DFT results

We ran HSE06 on r2SCAN geometries on an H atom (neighbours Ga at 1.58 Å (which has 3 O); nearest O at 2.50 and 2.59 Å) at an O vacancy holding one H (charge -1; as H on metal; the missing O was bonded to 1 In, 2 Ga and 1 Zn; nearest metals Ga at 1.8 Å, In at 2.5 Å, Ga at 2.5 Å, Zn at 2.7 Å and Zn at 2.9 Å) in low-density non-crystalline InGaZnO4 (mass density 5.53 g/cm³) (remark: such values missed their lab check, which had only other elements; a learned potential made the glass; it may ionize in a larger cell; metals trap two of the electrons, and in HSE06 such forms are almost never as stable as charge +1; includes a lasting rearrangement of the glass) and found that its ²H quadrupole coupling constant C_Q is 0.071 MHz and its EFG asymmetry parameter η is 0.18.
We ran HSE06 on r2SCAN geometries on an H atom (neighbours Zn at 1.82 Å (which has 4 O), In at 1.90 Å (5 O); nearest O at 2.40 and 2.43 Å) at interstitial H (charge -1; as H on metal; nearest metals Zn at 1.8 Å, In at 1.9 Å, In at 2.8 Å, Zn at 3.1 Å and Ga at 3.3 Å) in a-InGaZnO (In:Ga:Zn = 3:1:2) (remark: such values missed their lab check, which had only other elements; a learned potential made the glass; usually not the lowest form at this charge) and found that its ²H quadrupole coupling constant C_Q is -0.028 MHz and its EFG asymmetry parameter η is 0.77.
We ran HSE06 on r2SCAN geometries on an H atom (neighbours In at 1.90 Å (which has 5 O), In at 2.18 Å (5 O), In at 2.43 Å (5 O); nearest O at 2.76 and 2.77 Å) at an O vacancy holding two H (charge +2; as one H on metal and a hydroxyl; the missing O was bonded to 4 In; nearest metals In at 2.1 Å, In at 2.2 Å, In at 2.3 Å, In at 2.6 Å and In at 3.6 Å) in non-crystalline In-Ga oxide of metal composition In:Ga = 2:1 (remark: such values missed their lab check, which had only other elements; a learned potential made the glass) and found that its ²H quadrupole coupling constant C_Q is 0.041 MHz and its EFG asymmetry parameter η is 0.40.
We ran HSE06 on r2SCAN geometries on an H atom (of a hydroxyl; nearest O at 0.973 and 2.14 Å; its O has In at 2.15 Å (which has 5 O), In at 2.20 Å (6 O), Zn at 2.27 Å (5 O)) at interstitial H (charge +1; as a hydroxyl; nearest metals Zn at 2.3 Å, In at 2.4 Å, In at 2.5 Å, Zn at 2.6 Å and In at 3.0 Å) in a-InGaZnO (In:Ga:Zn = 5:1:6) (remark: such values missed their lab check, which had only other elements; a learned potential made the glass) and found that its ²H quadrupole coupling constant C_Q is 0.273 MHz and its EFG asymmetry parameter η is 0.02.
We ran DFT-r2SCAN on an H atom (neighbours In at 1.83 Å (which has 5 O), In at 2.09 Å (3 O); nearest O at 2.43 and 2.53 Å) at an O vacancy holding one H (charge -1; as H on metal; the missing O was bonded to 3 In; nearest metals In at 1.4 Å, In at 2.1 Å, In at 2.3 Å, Zn at 2.9 Å and Zn at 3.3 Å) in a-InGaZnO (In:Ga:Zn = 4:2:3) (remark: such values missed their lab check, which had only other elements; a learned potential made the glass; it may ionize in a larger cell; metals trap two of the electrons, and in HSE06 such forms are almost never as stable as charge +1) and found that its ²H quadrupole coupling constant C_Q is 0.051 MHz and its EFG asymmetry parameter η is 0.20.
We ran DFT-r2SCAN on an H atom (of a hydroxyl; nearest O at 1.082 and 1.38 Å; its O has Ga at 1.95 Å (which has 4 O), Zn at 1.96 Å (4 O), In at 2.43 Å (5 O)) at interstitial H (charge -1; as a hydroxyl; nearest metals Zn at 2.4 Å, Ga at 2.5 Å, In at 2.6 Å, In at 2.7 Å and In at 2.8 Å) in amorphous In-Ga-Zn oxide (In:Ga:Zn = 5:1:3) (remark: such values missed their lab check, which had only other elements; a learned potential made the glass; metals trap two of the electrons, and in HSE06 such forms are almost never as stable as charge +1) and found that its ²H quadrupole coupling constant C_Q is 0.066 MHz and its EFG asymmetry parameter η is 0.14.
When an H atom (of a hydroxyl; nearest O at 1.018 and 1.49 Å; its O has Ga at 1.84 Å (which has 4 O), In at 2.12 Å (5 O)) at interstitial H (charge -1; as a hydroxyl; nearest metals Ga at 2.4 Å, Zn at 2.5 Å, In at 2.6 Å, Zn at 2.7 Å and Ga at 3.1 Å) in a-InGaZnO (In:Ga:Zn = 2:1:1) is calculated with DFT-r2SCAN (remark: such values missed their lab check, which had only other elements; a learned potential made the glass; metals trap two of the electrons, and in HSE06 such forms are almost never as stable as charge +1; includes a lasting rearrangement of the glass), the ²H quadrupole coupling constant C_Q is 0.152 MHz and the EFG asymmetry parameter η is 0.13.
When an H atom (neighbours Ga at 1.61 Å (which has 3 O), In at 2.06 Å (5 O); nearest O at 2.55 and 2.69 Å) at an O vacancy holding one H (charge +1; as H on metal; the missing O was bonded to 1 In and 2 Ga; nearest metals Ga at 1.8 Å, Ga at 2.2 Å, In at 2.3 Å, In at 3.2 Å and Ga at 3.2 Å) in non-crystalline In-Ga oxide of metal composition In:Ga = 3:1 is calculated with DFT-r2SCAN (remark: such values missed their lab check, which had only other elements; a learned potential made the glass), the ²H quadrupole coupling constant C_Q is 0.065 MHz and the EFG asymmetry parameter η is 0.34.
When an H atom (neighbours Ga at 1.60 Å (which has 4 O); nearest O at 2.57 and 2.58 Å) at interstitial H (charge -1; as H on metal; nearest metals Ga at 1.6 Å, Ga at 2.4 Å, Ga at 2.7 Å, Ga at 2.8 Å and Zn at 3.4 Å) in a-InGaZnO (In:Ga:Zn = 1:2:1) is calculated with HSE06 on r2SCAN geometries (remark: such values missed their lab check, which had only other elements; a learned potential made the glass; usually not the lowest form at this charge), the ²H quadrupole coupling constant C_Q is 0.065 MHz and the EFG asymmetry parameter η is 0.10.
We ran LAK on r2SCAN geometries on an H atom (neighbours Ga at 1.59 Å (which has 3 O), In at 1.86 Å (5 O); nearest O at 2.64 and 2.64 Å) at an O vacancy holding one H (charge -1; as H on metal; the missing O was bonded to 2 In and 1 Ga; nearest metals Ga at 1.8 Å, In at 2.2 Å, In at 2.2 Å, Ga at 3.4 Å and In at 3.5 Å) in amorphous In-Ga-Zn oxide (In:Ga:Zn = 2:3:1) (remark: such values missed their lab check, which had only other elements; a learned potential made the glass; it may ionize in a larger cell; metals trap two of the electrons, and in HSE06 such forms are almost never as stable as charge +1; includes a lasting rearrangement of the glass) and found that its ²H quadrupole coupling constant C_Q is 0.114 MHz and its EFG asymmetry parameter η is 0.09.
When an H atom (of a hydroxyl; nearest O at 0.995 and 1.71 Å; its O has In at 2.17 Å (which has 6 O), In at 2.35 Å (6 O)) at interstitial H (charge +1; as a hydroxyl; nearest metals In at 2.4 Å, In at 2.4 Å, In at 2.8 Å, In at 2.9 Å and In at 3.3 Å) in amorphous In2O3 is calculated with HSE06 on r2SCAN geometries (remark: such values missed their lab check, which had only other elements; a learned potential made the glass), the ²H quadrupole coupling constant C_Q is 0.206 MHz and the EFG asymmetry parameter η is 0.09.
We ran HSE06 on r2SCAN geometries on an H atom (of a hydroxyl; nearest O at 0.974 and 2.15 Å; its O has Ga at 1.92 Å (which has 4 O), Ga at 2.17 Å (4 O)) at interstitial H (charge -1; as a hydroxyl; nearest metals Ga at 2.3 Å, Zn at 2.4 Å, Ga at 2.5 Å, Ga at 2.6 Å and Ga at 2.7 Å) in non-crystalline Ga-Zn oxide of metal composition Ga:Zn = 5:1 (remark: such values missed their lab check, which had only other elements; a learned potential made the glass; metals trap two of the electrons, and in HSE06 such forms are almost never as stable as charge +1; includes a lasting rearrangement of the glass) and found that its ²H quadrupole coupling constant C_Q is 0.274 MHz and its EFG asymmetry parameter η is 0.06.
When an H atom (neighbours In at 1.94 Å (which has 5 O), Ga at 2.05 Å (5 O), In at 2.29 Å (5 O); nearest O at 2.59 and 2.61 Å) at an O vacancy holding one H (charge -1; as H on metal; the missing O was bonded to 3 In and 1 Ga; nearest metals Ga at 2.0 Å, In at 2.3 Å, In at 2.3 Å, In at 2.8 Å and Zn at 3.5 Å) in a-InGaZnO (In:Ga:Zn = 3:2:1) is calculated with DFT-r2SCAN (remark: such values missed their lab check, which had only other elements; a learned potential made the glass; it may ionize in a larger cell; metals trap two of the electrons, and in HSE06 such forms are almost never as stable as charge +1; includes a lasting rearrangement of the glass), the ²H quadrupole coupling constant C_Q is 0.023 MHz and the EFG asymmetry parameter η is 0.53.
We ran HSE06 on r2SCAN geometries on an H atom (neighbours Ga at 1.68 Å (which has 3 O), Zn at 2.01 Å (3 O); nearest O at 2.77 and 2.88 Å) at an O vacancy holding one H (charge +1; as H on metal; the missing O was bonded to 1 In, 1 Ga and 2 Zn; nearest metals Ga at 1.8 Å, Zn at 2.0 Å, Zn at 2.4 Å, In at 2.6 Å and Zn at 3.5 Å) in amorphous In-Ga-Zn oxide (In:Ga:Zn = 2:1:3) (remark: such values missed their lab check, which had only other elements; a learned potential made the glass) and found that its ²H quadrupole coupling constant C_Q is 0.053 MHz and its EFG asymmetry parameter η is 0.15.
We ran HSE06 on r2SCAN geometries on an H atom (neighbours In at 1.81 Å (which has 5 O), In at 2.22 Å (4 O), In at 2.36 Å (4 O); nearest O at 2.42 and 2.84 Å; H at 2.25 Å) at an O vacancy holding two H (charge 0; as two H on metals; the missing O was bonded to 4 In; nearest metals In at 2.1 Å, In at 2.2 Å, In at 2.2 Å, In at 2.3 Å and Zn at 3.5 Å) in amorphous In-Zn oxide (In:Zn = 1:1) (remark: such values missed their lab check, which had only other elements; a learned potential made the glass) and found that its ²H quadrupole coupling constant C_Q is 0.057 MHz and its EFG asymmetry parameter η is 0.27.
When an H atom (neighbours In at 1.94 Å (which has 5 O), In at 1.95 Å (5 O); nearest O at 2.54 and 2.61 Å) at an O vacancy holding two H (charge 0; as two H on metals; the missing O was bonded to 3 In and 1 Zn; nearest metals In at 2.1 Å, In at 2.2 Å, Zn at 2.3 Å, In at 3.1 Å and In at 3.2 Å) in a-InGaZnO (In:Ga:Zn = 10:1:1) is calculated with DFT-r2SCAN (remark: such values missed their lab check, which had only other elements; a learned potential made the glass), the ²H quadrupole coupling constant C_Q is 0.036 MHz and the EFG asymmetry parameter η is 0.72.
We ran LAK on r2SCAN geometries on an H atom (neighbours Ga at 1.56 Å (which has 3 O), Zn at 1.93 Å (3 O); nearest O at 2.52 and 2.70 Å) at an O vacancy holding two H (charge +2; as one H on metal and a hydroxyl; the missing O was bonded to 1 In, 1 Ga and 2 Zn; nearest metals Ga at 1.7 Å, Zn at 2.1 Å, Zn at 2.3 Å, In at 2.8 Å and Ga at 3.5 Å) in amorphous In-Ga-Zn oxide (In:Ga:Zn = 1:3:2) (remark: such values missed their lab check, which had only other elements; a learned potential made the glass) and found that its ²H quadrupole coupling constant C_Q is 0.089 MHz and its EFG asymmetry parameter η is 0.13.
When an H atom (neighbours Ga at 1.55 Å (which has 3 O); nearest O at 2.55 and 2.68 Å) at interstitial H (charge -1; as H on metal; nearest metals Ga at 1.5 Å, In at 3.0 Å, In at 3.0 Å, Ga at 3.1 Å and Ga at 3.2 Å) in non-crystalline In-Ga oxide of metal composition In:Ga = 1:2 is calculated with DFT-r2SCAN (remark: such values missed their lab check, which had only other elements; a learned potential made the glass; usually not the lowest form at this charge), the ²H quadrupole coupling constant C_Q is 0.082 MHz and the EFG asymmetry parameter η is 0.03.
When an H atom (neighbours Ga at 1.56 Å (which has 3 O); nearest O at 2.61 and 2.61 Å) at interstitial H (charge -1; as H on metal; nearest metals Ga at 1.6 Å, Zn at 2.6 Å, Zn at 2.9 Å, Zn at 3.0 Å and Zn at 3.0 Å) in a-InGaZnO (In:Ga:Zn = 1:1:4) is calculated with DFT-r2SCAN (remark: such values missed their lab check, which had only other elements; a learned potential made the glass; usually not the lowest form at this charge), the ²H quadrupole coupling constant C_Q is 0.072 MHz and the EFG asymmetry parameter η is 0.00.
We ran HSE06 on r2SCAN geometries on an H atom (neighbours In at 2.00 Å (which has 5 O), In at 2.09 Å (4 O); nearest O at 2.56 and 2.57 Å) at interstitial H (charge -1; as H on metal; nearest metals In at 2.0 Å, In at 2.1 Å, Zn at 2.4 Å, Zn at 2.6 Å and Zn at 2.7 Å) in non-crystalline In-Zn oxide of metal composition In:Zn = 1:3 (remark: such values missed their lab check, which had only other elements; a learned potential made the glass; usually not the lowest form at this charge) and found that its ²H quadrupole coupling constant C_Q is 0.042 MHz and its EFG asymmetry parameter η is 0.12.
When an H atom (of a hydroxyl; nearest O at 1.004 and 1.58 Å; its O has Ga at 1.88 Å (which has 5 O), Ga at 1.95 Å (6 O)) at interstitial H (charge -1; as a hydroxyl; nearest metals Ga at 2.3 Å, Ga at 2.4 Å, In at 2.6 Å, Ga at 2.8 Å and Ga at 3.0 Å) in non-crystalline In-Ga oxide of metal composition In:Ga = 1:5 is calculated with DFT-r2SCAN (remark: such values missed their lab check, which had only other elements; a learned potential made the glass; metals trap two of the electrons, and in HSE06 such forms are almost never as stable as charge +1), the ²H quadrupole coupling constant C_Q is 0.178 MHz and the EFG asymmetry parameter η is 0.08.
When an H atom (of a hydroxyl; nearest O at 0.979 and 1.67 Å; its O has Zn at 1.94 Å (which has 4 O), In at 2.06 Å (5 O)) at interstitial H (charge +1; as a hydroxyl; nearest metals Zn at 2.5 Å, Zn at 2.5 Å, Zn at 2.5 Å, In at 2.6 Å and In at 2.7 Å) in a-InGaZnO (In:Ga:Zn = 2:1:2) is calculated with HSE06 on r2SCAN geometries (remark: such values missed their lab check, which had only other elements; a learned potential made the glass; the structure isn't a minimum in HSE06), the ²H quadrupole coupling constant C_Q is 0.242 MHz and the EFG asymmetry parameter η is 0.05.
When an H atom (neighbours Ga at 1.58 Å (which has 3 O), Ga at 2.06 Å (5 O); nearest O at 2.49 and 2.52 Å) at interstitial H (charge -1; as H on metal; nearest metals Ga at 1.6 Å, Ga at 2.1 Å, Ga at 2.8 Å, Ga at 2.8 Å and Ga at 3.5 Å) in amorphous Ga2O3 is calculated with DFT-r2SCAN (remark: such values missed their lab check, which had only other elements; a learned potential made the glass; usually not the lowest form at this charge), the ²H quadrupole coupling constant C_Q is 0.067 MHz and the EFG asymmetry parameter η is 0.34.
When an H atom (neighbours In at 1.98 Å (which has 4 O), Ga at 2.11 Å (4 O), In at 2.17 Å (6 O); nearest O at 2.36 and 2.41 Å) at interstitial H (charge -1; as H on metal; nearest metals In at 2.0 Å, Ga at 2.1 Å, In at 2.2 Å, Ga at 2.6 Å and Ga at 3.0 Å) in a-InGaZnO (In:Ga:Zn = 2:2:1) is calculated with HSE06 on r2SCAN geometries (remark: such values missed their lab check, which had only other elements; a learned potential made the glass; usually not the lowest form at this charge; the sign means little, as η is near 1), the ²H quadrupole coupling constant C_Q is 0.015 MHz and the EFG asymmetry parameter η is 0.89.
We ran LAK on r2SCAN geometries on an H atom (neighbours Zn at 1.81 Å (which has 3 O), In at 1.82 Å (4 O); nearest O at 2.46 and 2.70 Å) at an O vacancy holding one H (charge +1; as H on metal; the missing O was bonded to 3 In and 1 Zn; nearest metals Zn at 1.9 Å, In at 2.2 Å, In at 2.3 Å, In at 2.7 Å and Zn at 3.6 Å) in a-InGaZnO (In:Ga:Zn = 1:1:2) (remark: such values missed their lab check, which had only other elements; a learned potential made the glass; includes a lasting rearrangement of the glass; the sign means little, as η is near 1) and found that its ²H quadrupole coupling constant C_Q is 0.039 MHz and its EFG asymmetry parameter η is 0.91.
We ran DFT-r2SCAN on an H atom (of a hydroxyl; nearest O at 0.970 and 2.01 Å; its O has Zn at 1.93 Å (which has 4 O), Zn at 2.01 Å (4 O)) at interstitial H (charge +1; as a hydroxyl; nearest metals Zn at 2.5 Å, Zn at 2.7 Å, Zn at 2.8 Å, Ga at 2.8 Å and Ga at 3.1 Å) in amorphous Ga-Zn oxide (Ga:Zn = 1:2) (remark: such values missed their lab check, which had only other elements; a learned potential made the glass; includes a lasting rearrangement of the glass) and found that its ²H quadrupole coupling constant C_Q is 0.281 MHz and its EFG asymmetry parameter η is 0.08.
We ran DFT-r2SCAN on an H atom (of a hydroxyl; nearest O at 1.008 and 1.51 Å; its O has Ga at 1.90 Å (which has 3 O), Zn at 1.96 Å (4 O)) at interstitial H (charge -1; as a hydroxyl; nearest metals Ga at 2.2 Å, Ga at 2.4 Å, Zn at 2.4 Å, Zn at 2.6 Å and Zn at 2.7 Å) in amorphous Ga-Zn oxide (Ga:Zn = 1:1) (remark: such values missed their lab check, which had only other elements; a learned potential made the glass; metals trap two of the electrons, and in HSE06 such forms are almost never as stable as charge +1; includes a lasting rearrangement of the glass) and found that its ²H quadrupole coupling constant C_Q is 0.176 MHz and its EFG asymmetry parameter η is 0.07.
When an H atom (neighbours Ga at 1.60 Å (which has 3 O), Zn at 1.80 Å (3 O); nearest O at 2.75 and 2.75 Å) at interstitial H (charge -1; as H on metal; nearest metals Ga at 1.6 Å, Zn at 1.8 Å, Ga at 2.9 Å, Ga at 3.2 Å and Zn at 3.2 Å) in non-crystalline Ga-Zn oxide of metal composition Ga:Zn = 2:1 is calculated with LAK on r2SCAN geometries (remark: such values missed their lab check, which had only other elements; a learned potential made the glass; usually not the lowest form at this charge; includes a lasting rearrangement of the glass), the ²H quadrupole coupling constant C_Q is 0.067 MHz and the EFG asymmetry parameter η is 0.48.
When an H atom (of a hydroxyl; nearest O at 0.987 and 1.76 Å; its O has Ga at 1.87 Å (which has 4 O), Ga at 2.22 Å (4 O), In at 2.36 Å (6 O)) at interstitial H (charge -1; as a hydroxyl; nearest metals Ga at 2.4 Å, Ga at 2.5 Å, In at 2.7 Å, In at 2.7 Å and Ga at 2.7 Å) in non-crystalline In-Ga oxide of metal composition In:Ga = 1:1 is calculated with LAK on r2SCAN geometries (remark: such values missed their lab check, which had only other elements; a learned potential made the glass; metals trap two of the electrons, and in HSE06 such forms are almost never as stable as charge +1; includes a lasting rearrangement of the glass), the ²H quadrupole coupling constant C_Q is 0.227 MHz and the EFG asymmetry parameter η is 0.02.